compound	symmetry	method	result
rhombohedral Pb<sub>4</sub>TeF<sub>6</sub>	R-3m	r2SCAN+rVV10	bulk modulus B<sub>0</sub> 68 GPa
hexagonal SiB	P6<sub>3</sub>/mmc	r2SCAN	ρ 3.13 g/cm3; energy relative to the most stable decomposition products 756 meV/atom; cohesive energy 4.70 eV atom⁻¹; electronic density of states at the Fermi level N(E<sub>F</sub>) 0.37 per eV per atom
rhombohedral Al<sub>6</sub>Yb<sub>2</sub>SrBa<sub>6</sub>O<sub>18</sub>	R-3m	r2SCAN	enthalpy of formation -3.18 eV atom⁻¹
SrIr2O6	C2/m	r2SCAN	ρ 7.46 g/cm3; energy relative to the most stable decomposition products 13 meV/atom; cohesive energy 5.08 eV atom⁻¹